First-principles data

r²SCAN predicts that Ti3VC2 (P6_3/mmc) has a unit cell dimension a of 3.002 Å and a c of 18.96 Å. HSE06 predicts that the point defect P_O in ferroelectric lithium tantalate (R3c) (1 out of 24) has a unit cell dimension a of 5.214 Å, a c of 13.93 Å, an average distance from the impurity site to the 4 nearest atoms of 2.427 Å and a lattice volume change on a per-atom basis of 4.263 %. r²SCAN gives the point defect Bi_Sb (8-fold site) in Zr5Sb4 (P6_3/mcm) (1 out of 16) a unit cell dimension a of 8.834 Å, a c of 5.963 Å, an average distance from the impurity site to the 8 nearest atoms of 2.951 Å and a lattice volume change on a per-atom basis of 0.522 %. r²SCAN predicts that the point defect Si_Ge in V6GeSb (Pm-3) (1 out of 4) has a unit cell dimension a of 4.819 Å, an average distance from the impurity site to the 12 nearest atoms of 2.642 Å and a lattice volume change on a per-atom basis of -0.408 %. r2SCAN+D3(BJ) predicts that silicon disulfide (SiS2) (P2_1/c) has a unit cell dimension a of 6.194 Å, a lattice constant b of 7.798 Å and a c of 5.842 Å. r²SCAN gives N substituting for O (site 4 of 4) in SrCaSn2O6 (Pmn21) (1 in 24) a unit cell dimension a of 7.990 Å, a lattice constant b of 5.740 Å, a c of 5.631 Å, an average distance from the impurity site to the 2 nearest atoms of 2.098 Å and a lattice volume change on a per-atom basis of 0.565 %. r²SCAN predicts that the point defect As_Sn in Nb6MoSn (Pm-3) (1 out of 4) has a unit cell dimension a of 5.233 Å, an average distance from the impurity site to the 12 nearest atoms of 2.892 Å and a lattice volume change on a per-atom basis of -1.088 %. r²SCAN gives PbFCl-type BaFI a unit cell dimension a of 4.671 Å and a c of 8.036 Å. When BaFI (P4/nmm) is measured, a = 4.66 Å (PbFCl type). r²SCAN gives HfGeSiN4 (Cm) a unit cell dimension a of 10.05 Å, a lattice constant b of 5.933 Å and a c of 6.114 Å. PBEsol predicts that a (11-20)-oriented film of Ca2SF2 (slab thickness of about 10 Å, surface indexed in the ordered cell) has a unit cell dimension a of 6.465 Å, a lattice constant b of 6.728 Å, an avg. NN distance r_NN of 2.367 Å and an out-of-plane distance between the outermost atoms of 7.974 Å. r²SCAN predicts that In substituting for Sn in orthorhombic SrSnO3 (Pnma) (25% In) has a unit cell dimension a of 5.771 Å, a lattice constant b of 8.144 Å, a c of 5.762 Å, an average distance from the impurity site to the 6 nearest atoms of 2.136 Å and a lattice volume change on a per-atom basis of 2.141 %. PBEsol gives the point defect Mn_Mo in D019 MoCo3 (P6_3/mmc) (1 out of 6) a unit cell dimension a of 5.013 Å, a c of 4.012 Å, an average distance from the impurity site to the 12 nearest atoms of 2.478 Å and a lattice volume change on a per-atom basis of -1.295 %.